First-principles data

1. CdZnIn4O8 (F-43m), neutral O interstitial, 28-atom cell: PBEsol largest displacement of a host atom 0.719 angstrom
2. SnPtTe4, (110)-oriented slab, ≈11-Å-thick layer, film plane {100} in the underlying cubic frame, outermost Pt exchanged for Hf: HSE06 computed lowest direct bandgap 0.591 eV
3. GeBiSbTe4 (R3m): HSEsol computed VBM–CBM gap 0.60 eV [experiment: GeBiSbTe4 (trigonal, R-3m): band gap = 0.2 eV]
4. LiAg2 (P-3m1): optB88-vdW formation energy per atom -0.14 eV per atom